Calculated properties

RPBE//rev-vdW-DF2 run on CH2CCH2 on the Mo/Si-terminated (110) surface of tetragonal MoSi2 (remark: the same calculation in rev-vdW-DF2 missed its lab check on binding energies) finished: harmonic Gibbs free energy of adsorption at 10 Pa and 200 °C = -0.02 eV, harmonic Gibbs free energy of adsorption at 10 Pa and 300 °C = 0.26 eV, harmonic Gibbs free energy of adsorption at 10 Pa and 400 °C = 0.53 eV
r²SCAN+rVV10 run on monoclinic ZrO2 of space group P21/c doped with Al (3.12% of cation sites) and Sc (3.12% of cation sites), compensated by vacancies on 1.56% of O sites, zero pressure, one Zr30AlScO63 SQS finished: lattice parameter β of the monoclinic cell = 99.5 degrees, average volume per cation = 34.79 Å³
B3LYP-D4/C-PCM with no outer waters run on monocation [Cu(C2H3N3)(H2O)2]⁺ in water solution, distorted T-shaped, singlet, ligand bound by 1 ring N, protonated at ring N; ligand, in any protonation state: 1,2,4-triazole finished: maximum harmonic vibrational wavenumber = 3837 cm^-1
RPBE//rev-vdW-DF2 run on Ti(CH3CH(CH3)O)(CH3C(CH3)O) adsorbed on Si/Ti-terminated C54-TiSi2(131) (axes a < b < c) (remark: the same calculation in rev-vdW-DF2 missed its lab check) finished: energy of formation from Ti(s), CH4(g), H2O(g) and H2(g) = 2.18 eV